DFT results

With PET-OMAD-S (machine-learned potential), we obtain for Cd3Na2Se2S2 (Cmm2, #35) a ΔHf of -0.69 eV per atom.

With DFT-PBEsol, we obtain for LaB2O4Cl (P-1, #2) a ΔHf of -2.80 eV per atom.

With DFT-PBE, we obtain for orthorhombic vanadium pentoxide (Pmmn, #59) (remark: doubtful: it includes the strain energy of another functional's geometry) a ΔHf of -2.29 eV per atom. When V2O5 (Pmmn) is measured, the formation enthalpy is -373 kcal/mol (298 K).

Calculations on SiSSe (P1, #1) with revPBE (remark: doubtful: it includes the strain energy of another functional's geometry) yield a ΔHf of -0.45 eV per atom.

Calculations on Ga6NP2As3 (Cm, #8) with r2SCAN+D3(BJ) (remark: doubtful: it includes the strain energy of another functional's geometry) yield a ΔHf of -0.36 eV per atom.

With WC, we obtain for MoTaN (P4/nmm, #129) (remark: doubtful: it includes the strain energy of another functional's geometry) a ΔHf of -0.90 eV per atom.

Calculations on FeSi-type ruthenium monosilicide (P213, #198) with DFT (LDA) (remark: doubtful: it includes the strain energy of another functional's geometry) yield a ΔHf of -0.67 eV per atom. As measured, RuSi (phase not stated) has a formation enthalpy of -15.9 kcal/mol (298 K).

With DFT-PBEsol, we obtain for Zn4TeSe3 (P-43m, #215) a ΔHf of -0.58 eV per atom.

With DFT-r2SCAN, we obtain for Ta3CN2 (Imm2, #44) (remark: doubtful: it includes the strain energy of another functional's geometry) a ΔHf of -1.04 eV per atom.

With DFT-PBEsol, we obtain for SnSiO4 (P-421m, #113) a ΔHf of -2.15 eV per atom.

With DFT-PBEsol, we obtain for Zn2Cd2SeS3 (Fmm2, #42) a ΔHf of -0.67 eV per atom.

With DFT (LDA), we obtain for wurtzite SiGe (P63mc, #186) (remark: doubtful: it includes the strain energy of another functional's geometry) a ΔHf of 0.04 eV per atom.

Calculations on CdHgSe2 (P3m1) with DFT-PBEsol yield a ΔHf of -0.39 eV per atom.

With DFT-r2SCAN, we obtain for SnGeSi2O8 (P1, #1) a ΔHf of -2.32 eV per atom.

With PET-MAD-S 1.6 (machine-learned potential), we obtain for Zr3Ru3V2Si (P-6) a ΔHf of -0.43 eV per atom.

With DFT (LDA), we obtain for Zr2HfCN2 (Imm2, #44) (remark: doubtful: it includes the strain energy of another functional's geometry) a ΔHf of -1.98 eV per atom.

With DFT-PBEsol, we obtain for Ti2Ag4KCs3Te8 (Amm2, #38) a ΔHf of -0.70 eV per atom.

Calculations on TiCoSi (P-62m) with MACE-MPA-0 (machine-learned potential) yield a ΔHf of -0.80 eV per atom.

With PBE+D3(BJ), we obtain for SnSSe (P21/m, #11) a ΔHf of -0.46 eV per atom.

With DFT-r2SCAN, we obtain for molybdenum dioxide (Fd-3m, #227) a ΔHf of -1.69 eV per atom. Experiment gives MoO2 (P21/c) a formation enthalpy of -588.9 kJ/mol (298 K).

Calculations on Tl2GeCl3I3 (R3m, #160) with PET-OMat-S (machine-learned potential) yield a ΔHf of -0.78 eV per atom.

With DFT-PBE, we obtain for Li18Si7Ge (P3m1, #156) a ΔHf of -0.26 eV per atom.

With MACE-MPA-0 (machine-learned potential), we obtain for α-quartz GeO2 (P3121) a ΔHf of -1.79 eV per atom. Experiment gives it a formation enthalpy of -131.7 kcal/mol, or -1.904 eV/atom (quartz type).

Calculations on Cs2PdPt2S4 (C2/m) with DFT (LDA) (remark: doubtful: it includes the strain energy of another functional's geometry) yield a ΔHf of -0.86 eV per atom.

Calculations on BiTlSeTe (R3m, #160) with DFT-r2SCAN (remark: doubtful: it includes the strain energy of another functional's geometry) yield a ΔHf of -0.42 eV per atom.

Calculations on TaNb2WO8 (P-1) with DFT-PBEsol yield a ΔHf of -2.48 eV per atom.

Calculations on AlCsS2 (Fd-3m, #227) with DFT-r2SCAN (remark: doubtful: it includes the strain energy of another functional's geometry) yield a ΔHf of -1.32 eV per atom.

With DFT-PBE, we obtain for LiSbTi2O6 (R3, #146) a ΔHf of -2.44 eV per atom.

Calculations on a free-standing 2D crystal of vulcanite (copper monotelluride) (Pmmn, #59) (1 layer) with PBE+D3(BJ) yield a ΔHf of 0.09 eV per atom.

Calculations on SnGePCl (Pmn21) with r2SCAN+rVV10 (remark: doubtful: it includes the strain energy of another functional's geometry) yield a ΔHf of -0.31 eV per atom.

With PET-MAD-S 1.6 (machine-learned potential), we obtain for ZnTl3 (Imm2, #44) a ΔHf of 0.12 eV per atom.

With DFT-PBEsol, we obtain for Ga6Sb4AsP (Cm) a ΔHf of -0.18 eV per atom.